First-principles data

Compound  System  Theory  Remark  Result
Bi segregated at the Σ5 (210)[001] symmetric tilt grain boundary in fcc Cu  one segregated atom for every 0.86 nm² of boundary  r²SCAN  only its sign was checked against measurements  Rice-Wang change in cleavage work per impurity atom (negative when embrittling), impurity left in place on cleavage -1.93 eV; ΔW<sub>sep</sub> per unit area, no solute redistribution after cleavage -0.36 J/m^2
H solute atom at the Σ3 (112) symmetric tilt grain boundary about [1-10] in fcc Rh  one segregated atom for every 0.71 nm² of boundary  r²SCAN  only its sign was checked against measurements  Rice-Wang change in cleavage work per impurity atom (negative when embrittling), impurity left in place on cleavage -0.52 eV; ΔW<sub>sep</sub> per unit area, no solute redistribution after cleavage -0.12 J/m^2
silicon substituted for aluminum at the (112)[1-10] symmetrical tilt grain boundary in theta-CuAl<sub>2</sub>  one segregated atom for every 0.83 nm² of boundary  RPBE  not checked against measurements; the fracture surfaces are metastable  Rice-Wang change in cleavage work per impurity atom (negative when embrittling), impurity left in place on cleavage -0.25 eV
interstitial B at the Σ7 (321)[-111] symmetric tilt grain boundary in CsCl-type NiAl  one solute atom per 0.92 nm²  GGA-PBEsol  not checked against measurements  Rice-Wang ΔW<sub>sep</sub> per solute, most favorable free-surface site on either side of the fracture (< 0 embrittling) 0.46 eV
O-doped Σ11 (113)[1-10] symmetric tilt grain boundary in fcc Ir  one segregated atom for every 0.86 nm² of boundary  RPBE  only its sign in r2SCAN was checked against measurements  Rice-Wang ΔW<sub>sep</sub> per solute, most favorable free-surface site on either side of the fracture (< 0 embrittling) -3.73 eV
Ge at the Σ9 (114)[1-10] symmetric tilt grain boundary in bcc Mo  one solute atom per 0.84 nm²  r²SCAN  only its sign was checked against measurements  Rice-Wang change in cleavage work per impurity atom (negative when embrittling), impurity left in place on cleavage -1.17 eV; ΔW<sub>sep</sub> per unit area, no solute redistribution after cleavage -0.22 J/m^2
Ti at the Rh(111)/TaN(0001) coincidence interface with Ta-terminated WC-type TaN  areal solute density 1/1.00 nm⁻², commensurate 16:13 surface cells, θ = 13.9°, ε(TaN) = 1.5%, 1.5%  r²SCAN  this method missed its lab check; an idealized interface, with no sites tried inside the TaN; the host has moments that may be an artifact; the conductor would break within itself first  effect of solute on work of separation, per solute atom, Rice-Wang (positive = cohesion-enhancing, negative = embrittling), TaN-side fracture surface carrying the solute 2.00 eV; solute-induced change in the work of separation per unit area, with the solute left on the TaN fracture surface 0.32 J/m^2
interstitial B at the Σ5 (210)[001] symmetric tilt grain boundary in fluorite NiSi2  one solute atom per 1.30 nm²  RPBE  not checked against measurements; the fracture surfaces are metastable; the cut leaves faces that lie above the crystal's plain ones  Rice-Wang ΔW<sub>sep</sub> per solute, most favorable free-surface site on either side of the fracture (< 0 embrittling) 0.36 eV
H solute at the Ir(111)∥BLG coincidence-lattice interface  area per solute 0.83 nm², commensurate at 13:16 surface cells, twist angle of 13.9°, in-plane strains of -0.5% and -0.5% in the graphene  rev-vdW-DF2  the same calculation in r2SCAN missed its lab check; an idealized interface, with no sites tried inside the graphene  Rice-Wang cohesion enhancement per segregant atom on the graphene fracture face (negative values indicate embrittlement) 1.87 eV
B at the (11-21)[1-100] symmetric tilt grain boundary in hcp Ru  one solute atom per 0.84 nm²  GGA-PBEsol  only its sign in r2SCAN was checked against measurements  Rice-Wang ΔW<sub>sep</sub> per solute, most favorable free-surface site on either side of the fracture (< 0 embrittling) -1.65 eV
RuAl(110)/3C-SiC(111) CSL heterointerface (Si-terminated SiC) with interstitial F  areal solute density 1/1.64 nm⁻², commensurate 13:20 surface cells, θ = 16.1°, ε(SiC) = 0.8%, -1.3%  GGA-PBEsol  the same calculation in r2SCAN missed its lab check; an idealized interface, with no sites tried inside the SiC; includes a transfer of charge that parted faces wouldn't have  effect of solute on work of separation, per solute atom, Rice-Wang (positive = cohesion-enhancing, negative = embrittling), SiC-side fracture surface carrying the solute -3.62 eV
Ag→Al substitution (Ag in place of Al) at the Σ3 (112)[1-10] symmetric tilt GB in CsCl-structure RuAl  one segregated atom for every 0.87 nm² of boundary  RPBE  not checked against measurements; a lower, rearranged form isn't counted  Rice-Wang change in cleavage work per impurity atom (negative when embrittling), impurity left in place on cleavage -1.06 eV
Al at the coincidence interface of Mo(110) with Si-terminated 3C-SiC(111)  one solute atom per 0.84 nm², matched at 6:5 surface cells, rotated by 19.5°, SiC strained by 2.3% and 0.2%  r²SCAN  this method missed its lab check; an idealized interface, with no sites tried inside the SiC  Rice-Wang change in work of separation per solute atom, solute on the Mo fracture surface (negative if embrittling) -1.07 eV; ΔW<sub>sep</sub> (solute on the Mo fracture surface) -0.20 J/m^2
Hf at the Cu(111)/TiN(111) coincidence interface with N-terminated TiN  areal solute density 1/0.66 nm⁻², commensurate 4:3 surface cells, θ = 30°, ε(TiN) = -2.4%, -2.4%  RPBE  the same calculation in r2SCAN missed its lab check; an idealized interface, with no sites tried inside the TiN; the two sides sheared, so it depends on the coverage  Rice-Wang change in work of separation per solute atom, solute on the Cu fracture surface (negative if embrittling) 2.70 eV
titanium substituted for nickel at the (101) twin boundary in MnP-structured NiSi  one segregated atom for every 1.01 nm² of boundary  RPBE  not checked against measurements; the fracture surfaces are metastable  Rice-Wang ΔW<sub>sep</sub> per solute, most favorable free-surface site on either side of the fracture (< 0 embrittling) -0.97 eV
interstitial H at the coincidence interface of RhAl(110) with O-terminated α-quartz SiO<sub>2</sub>(0001)  areal solute density 1/1.25 nm⁻², commensurate 10:6 surface cells, θ = 0°, ε(SiO<sub>2</sub>) = 0.9%, -1.1%  r²SCAN  this method missed its lab check; an idealized interface, with no sites tried inside the SiO2; the partner has distorted; the conductor would break within itself first; the fracture surfaces are metastable; the bare oxygen-rich face may have a lower form  effect of solute on work of separation, per solute atom, Rice-Wang (positive = cohesion-enhancing, negative = embrittling), RhAl-side fracture surface carrying the solute -0.11 eV; solute-induced change in the work of separation per unit area, with the solute left on the RhAl fracture surface -0.01 J/m^2
Sn at the Σ9 (221)[1-10] symmetric tilt grain boundary in fcc Au  one solute atom per 0.77 nm²  RPBE  only its sign in r2SCAN was checked against measurements  Rice-Wang ΔW<sub>sep</sub> per solute, most favorable free-surface site on either side of the fracture (< 0 embrittling) -0.46 eV
S in place of Mo at the MoSi<sub>2</sub>(110) (tetragonal) / TiN(111) (Ti-terminated) coincidence interface  areal solute density 1/0.71 nm⁻², commensurate 4:9 surface cells, θ = 0.1°, ε(TiN) = 0.9%, 0.6%  RPBE  the same calculation in r2SCAN missed its lab check; an idealized interface, with no sites tried inside the TiN; the conductor would break within itself first  effect of solute on work of separation, per solute atom, Rice-Wang (positive = cohesion-enhancing, negative = embrittling), TiN-side fracture surface carrying the solute -3.98 eV
N impurity at the coincidence interface of (111)-oriented Rh and (0001)-oriented Ti  area per solute 1.00 nm², surface cell ratio 16:13, relative rotation 13.9°, residual Ti strain 1.6% / 1.6%  GGA-PBEsol  the same calculation in r2SCAN missed its lab check; an idealized interface, with no sites tried inside the Ti; a lower, rearranged form isn't counted; the conductor would break within itself first  Rice-Wang change in work of separation per solute atom, solute on the Rh fracture surface (negative if embrittling) 1.29 eV
interfacial W at coincident Ru(0001)/TaN(0001) (WC type, Ta-terminated)  areal solute density 1/1.01 nm⁻², commensurate 16:13 surface cells, θ = 13.9°, ε(TaN) = 2.2%, 2.2%  GGA-PBEsol  the same calculation in r2SCAN missed its lab check; an idealized interface, with no sites tried inside the TaN; the conductor would break within itself first  effect of solute on work of separation, per solute atom, Rice-Wang (positive = cohesion-enhancing, negative = embrittling), TaN-side fracture surface carrying the solute 2.11 eV
interfacial B in the Mo(110)/Si<sub>3</sub>N<sub>4</sub>(0001) coincidence interface (beta polymorph of Si<sub>3</sub>N<sub>4</sub>)  areal solute density 1/1.05 nm⁻², commensurate 15:2 surface cells, θ = 19.5°, ε(Si<sub>3</sub>N<sub>4</sub>) = 3.6%, 1.5%  RPBE  the same calculation in r2SCAN missed its lab check; an idealized interface, with no sites tried inside the Si3N4; the fracture surfaces are metastable; includes a transfer of charge that parted faces wouldn't have  effect of solute on work of separation, per solute atom, Rice-Wang (positive = cohesion-enhancing, negative = embrittling), Si<sub>3</sub>N<sub>4</sub>-side fracture surface carrying the solute -1.66 eV
Ta→Rh substitution (Ta in place of Rh) at the Σ3 (112)[1-10] symmetric tilt GB in CsCl-structure RhAl  one segregated atom for every 0.87 nm² of boundary  r²SCAN  not checked against measurements  Rice-Wang ΔW<sub>sep</sub> per solute, most favorable free-surface site on either side of the fracture (< 0 embrittling) 0.14 eV; change in the Griffith work of interfacial separation due to the solute (most stable site on either fracture surface) 0.03 J/m^2; surface binding energy of the solute with respect to a substitutional site in bulk RhAl, most stable site on either fracture surface, negative for binding -1.05 eV